Simulation summary

formula; system; functional; remark; result
gas-phase reaction YCp2(OEt) → YCp2 + OEt; -; r²SCAN-D4//PBE0-D3(BJ); not checked against measurements; bond strength as the dissociation enthalpy at T = 298 K 457.5 kJ/mol
the gas-phase reaction Hf(OMe)4(SMe2) → Hf(OMe)4 + Me2S; -; r²SCAN-D4//PBE0-D3(BJ); not checked against measurements; bond strength as the dissociation enthalpy at T = 298 K 42.6 kJ/mol
gas-phase reaction WCl2(OH)4 → WCl(OH)4 + Cl; -; ωB97M(2)//PBE0-D3(BJ); -; bond strength as the dissociation enthalpy at T = 298 K 261.4 kJ/mol
gas-phase reaction AsCl2(NEt2) → AsCl2 + NEt2; -; PBE0-D3(BJ); not checked against measurements; "bond strength as the dissociation enthalpy at T = 298 K 236.7 kJ/mol; reaction entropy at a temperature of 298 K and a pressure of 1 bar 189 J/(mol K)"
the gas-phase reaction SiF3(NHMe) → SiF3 + NHMe; -; CCSD(T)//PBE0-D3(BJ); not checked against measurements; bond strength as the dissociation enthalpy at T = 298 K 470.7 kJ/mol
gas-phase reaction MoO2Cl2(NH2Me) → MoO2Cl2 + MeNH2; -; r²SCAN-D4//PBE0-D3(BJ); this method missed its lab check; bond strength as the dissociation enthalpy at T = 298 K 85.0 kJ/mol
the gas-phase reaction Mg(hfac)2 → Mg(hfac) + hfac; hfac: hexafluoroacetylacetonato; r²SCAN-D4//PBE0-D3(BJ); not checked against measurements; bond strength as the dissociation enthalpy at T = 298 K 541.1 kJ/mol
gas-phase reaction Nb(NtBu)(NH2)3 → Nb(NtBu)(NH2)2 + NH2; -; ωB97M-V//PBE0-D3(BJ); not checked against measurements; "bond strength as the dissociation enthalpy at T = 298 K 391.8 kJ/mol; G(products) − G(reactants) at 298 K and 1 bar 341 kJ/mol; G(products) − G(reactants) at 500 K and 1 bar 306 kJ/mol; G(products) − G(reactants) at 700 K and 1 bar 273 kJ/mol"
gas-phase reaction HfCp(NEtMe)3 → HfCp(NEtMe)2 + NEtMe; -; r²SCAN-D4//PBE0-D3(BJ); not checked against measurements; bond strength as the dissociation enthalpy at T = 298 K 347.4 kJ/mol
gas-phase reaction NbCl4(SMe) → NbCl4 + SMe; -; CCSD(T)//PBE0-D3(BJ); not checked against measurements; bond strength as the dissociation enthalpy at T = 298 K 205.2 kJ/mol
gas-phase reaction SiF3Cl → SiF2Cl + F; -; ωB97M(2)//PBE0-D3(BJ); -; bond strength as the dissociation enthalpy at T = 298 K 666.5 kJ/mol
gas-phase reaction Zr(NMe2)4(PMe3) → Zr(NMe2)4 + PMe3; -; ωB97M(2)//PBE0-D3(BJ); not checked against measurements; bond strength as the dissociation enthalpy at T = 298 K 49.1 kJ/mol
gas-phase reaction ZnMe(NEt2) → ZnMe + NEt2; -; PBE0-D3(BJ); not checked against measurements; "bond strength as the dissociation enthalpy at T = 298 K 282.1 kJ/mol; reaction entropy at a temperature of 298 K and a pressure of 1 bar 166 J/(mol K)"
the gas-phase reaction BBr3(CO) → BBr3 + CO; -; CCSD(T)//PBE0-D3(BJ); -; bond strength as the dissociation enthalpy at T = 298 K -1.7 kJ/mol
the gas-phase reaction Fe(CO)4(PMe3) → Fe(CO)4 + PMe3; -; CCSD(T)//PBE0-D3(BJ); "a ground state's spin is unsure; the program warned about an electronic state; a large T1 diagnostic"; bond strength as the dissociation enthalpy at T = 298 K 242.4 kJ/mol
the gas-phase reaction LiCl → Li + Cl; -; CCSD(T)//PBE0-D3(BJ); not checked against measurements; bond strength as the dissociation enthalpy at T = 298 K 460.8 kJ/mol
gas-phase reaction As(OMe)3 → As(OMe)2 + OMe; -; CCSD(T)//PBE0-D3(BJ); not checked against measurements; bond strength as the dissociation enthalpy at T = 298 K 328.6 kJ/mol
gas-phase reaction GeH2I2 → GeH2I + I; -; r²SCAN-D4//PBE0-D3(BJ); -; bond strength as the dissociation enthalpy at T = 298 K 253.1 kJ/mol
the gas-phase reaction LaCl3(OH2) → LaCl3 + H2O; -; ωB97M(2)//PBE0-D3(BJ); not checked against measurements; bond strength as the dissociation enthalpy at T = 298 K 96.5 kJ/mol
the gas-phase reaction GaH2(OEt) → GaH(OEt) + H; -; CCSD(T)//PBE0-D3(BJ); not checked against measurements; bond strength as the dissociation enthalpy at T = 298 K 338.1 kJ/mol
gas-phase reaction Ta(NEtMe)5 → Ta(NEtMe)4 + NEtMe; -; PBE0-D3(BJ); not checked against measurements; "bond strength as the dissociation enthalpy at T = 298 K 260.8 kJ/mol; reaction entropy at a temperature of 298 K and a pressure of 1 bar 245 J/(mol K)"
gas-phase reaction Li(MeCp) → Li + MeCp; -; CCSD(T)//PBE0-D3(BJ); not checked against measurements; bond strength as the dissociation enthalpy at T = 298 K 345.2 kJ/mol
gas-phase reaction P(NMe2) → P + NMe2; -; ωB97M-V//PBE0-D3(BJ) in PySCF; not checked against measurements; bond strength as the dissociation enthalpy at T = 298 K 295.9 kJ/mol
gas-phase reaction TaF4(NEtMe) → TaF3(NEtMe) + F; -; ωB97M-V//PBE0-D3(BJ); -; "bond strength as the dissociation enthalpy at T = 298 K 582.1 kJ/mol; G(products) − G(reactants) at 298 K and 1 bar 542 kJ/mol; G(products) − G(reactants) at 500 K and 1 bar 514 kJ/mol; G(products) − G(reactants) at 700 K and 1 bar 485 kJ/mol"